Computed values

Crystal, Space group, Case, Method, Remark, Result
H-terminated Si(110) (apart from the reaction site), -, "band of the bend of SiH bonded to Ge and two Si (2 modes per cell) beside the reacting site before the step GeH4(g) → GeH3* + H* (at two bonded surface atoms (bare Ge and bare Ge)), computational cell 1.3 nm² in area", r²SCAN+rVV10, -, intensity-weighted ⟨ν̃_harm⟩ 620 cm⁻¹; ω_harm (D in place of H) 459 cm⁻¹
amorphous SiO₂ with 4.1 OH/nm², -, "band of the bend of OH bonded to Si (mixed with the motion of the slab's own bonds; the higher in wavenumber of 2 such; one mode per cell) at the reacting site before the step O-H* + Si(nPr)Cl3 → O-Si(nPr)Cl2* + HCl, computational cell 1.5 nm² in area", rev-vdW-DF2, "such values missed their lab check in r2SCAN+rVV10; one small patch, and a learned potential made the glass; less sure, as it couples to atoms that were held", ω_harm 852 cm⁻¹
Al(111) with no preadsorbed species, -, "band of the symmetric Al-O stretch of O bonded to three Al (mixed with the motion of the slab's own bonds; one mode per cell) at the reacting site after the step MoO2Cl2 → MoOCl2* + O*, computational cell 1.1 nm² in area", rev-vdW-DF2, such values missed their lab check in r2SCAN+rVV10; the product may have lower forms, ω_harm 474 cm⁻¹
zinc telluride (ZnTe), F-43m, "Al_Zn-P_Te, charge 0, C3v symmetry, local vibrational mode: the 6th highest of 6 found about its light atoms, mostly of atoms other than the defect's P and Al, degenerate, in a phonon gap", r2SCAN, "its lab check passed, but had no case like this; the defect has a further local mode, which wasn't calculated; further local modes may be missing", harmonic vibrational wavenumber 148 cm⁻¹
"Si₃N₄(0001) (β phase, clean surface)", -, "band of the N-C stretch of CH2 bonded to C and N (mixed with the N-C stretch of CH3 bonded to N; the highest in wavenumber of 4 such; one mode per cell) at the reacting site after the step Hf(NEtMe)4 → Hf(NEtMe)3* + NEtMe*, computational cell 1.5 nm² in area", r²SCAN+rVV10, such values missed their lab check in r2SCAN+rVV10; the product may have lower forms, ω_harm 1193 cm⁻¹; ω_harm (D in place of H) 1181 cm⁻¹
"Ru(0001), with a quarter layer of O in hcp hollows (2×2)", -, "band of the Al-C stretch of CH3 bonded to Al (mixed with the rock of CH3 bonded to Al; one mode per cell) at the reacting site after the step AlMe3 → AlMe2* + Me*, 1.0 nm² cell", PBEsol, such values missed their lab check in r2SCAN+rVV10; the product may have lower forms, ω_harm 655 cm⁻¹
wurtzite gallium nitride, -, "Zn_Ga-Fᵢ, charge 0, C1 symmetry, local vibrational mode: the 2nd highest of 2, mainly a stretch of Zn-F, in a phonon gap", r2SCAN, "its lab check passed, but had no case like this; the structure may be metastable in r2SCAN", "harmonic vibrational wavenumber 399 cm⁻¹; harmonic vibrational frequency (72-site supercell, single k-point) 402 cm⁻¹"
Ir(111) with no preadsorbed species, -, "band of the bend of CH bonded to two C and Ru (mixed with the C-C stretch of CH bonded to two C and Ru; the highest in wavenumber of 5 such; one mode per cell) at the reacting site after the step Ru(EtCp)2 → C14H17Ru* + H* (Ru(EtCp)2 dissociates at a C-H bond of an ethyl's CH3), computational cell 1.0 nm² in area", PBEsol, such values missed their lab check in r2SCAN+rVV10; the product may have lower forms, ω_harm 1382 cm⁻¹
4H-SiC, P63mc, "C on Si's site next to Sc on Si's site, 4H polytype, charge -1, C1 symmetry, local vibrational mode: the 3rd highest of 5, in a phonon gap", PBEsol at r²SCAN's lattice, "its lab check passed, but had no case like this", "harmonic vibrational frequency (96-site supercell, single k-point) 694 cm⁻¹"
clean Ge(100)-p(2×2) with buckled dimers, -, "gain peak (mostly the C-H stretch of CH3 bonded to N) in the infrared difference spectrum (after less before, reacting groups only, field normal to the surface, 20 cm-1 line width) of the step SiMe3(NMe2) → SiMe3* + NMe2*, computational cell 1.3 nm² in area", r²SCAN+rVV10, the product may have lower forms, ω_harm 2994 cm⁻¹
ordered Hf₀.₅Zr₀.₅O₂, Pc, "N_O-Sr_Hf, polar orthorhombic phase, Hf and Zr in alternate (001) planes, charge +1, at a 3-fold site of O, C1 symmetry, local vibrational mode: the only one", PBEsol at r²SCAN's lattice, "its lab check passed, but had no case like this", harmonic vibrational wavenumber 900 cm⁻¹
hafnium oxide (HfO₂), Pca2₁, "C_O center, charge -2, at a 4-fold site of O, C1 symmetry, local vibrational mode: the only one", HSE06 at r²SCAN's lattice, "its lab check passed, but had no case like this", harmonic vibrational wavenumber 870 cm⁻¹
Mo(110) with no preadsorbed species, -, "band of the C-H stretch of CH3 bonded to C (the lower in wavenumber of 2 such; one mode per cell) at the reacting site before the step Et* + H* → C2H6 (earlier: C2H6 dissociates at a bond to H), computational cell 1.1 nm² in area", r²SCAN+rVV10, such values missed their lab check in r2SCAN+rVV10, ω_harm 2357 cm⁻¹; anharmonic wavenumber estimated from a Morse potential 2226 cm⁻¹; ω_harm (D in place of H) 1721 cm⁻¹
Rh(111) with no preadsorbed species, -, "band of the torsion of CH3 bonded to two Rh (one mode per cell) at the reacting site after the step AlMe3 → AlMe2* + Me*, computational cell 1.0 nm² in area", rev-vdW-DF2, such values missed their lab check in r2SCAN+rVV10; the product may have lower forms, ω_harm 292 cm⁻¹
hydroxylated α-Al₂O₃(0001) surface with 15.3 bridging OH groups per nm², -, "gain peak (mostly the symmetric C-H stretch of CH3 bonded to O) in the infrared difference spectrum (after less before, reacting groups only, field normal to the surface, 20 cm-1 line width) of the step O-H* + SiPh(OMe)3 → O-SiPh(OMe)2* + MeOH, computational cell 1.4 nm² in area", r²SCAN+rVV10, such values missed their lab check in r2SCAN+rVV10; the product may have lower forms, ω_harm 2991 cm⁻¹
w-aluminum nitride, -, "Nᵢ-Nᵢ, charge -2, Cs symmetry, local vibrational mode: the highest of 2", HSE06 at r²SCAN's lattice, -, harmonic vibrational wavenumber 1093 cm⁻¹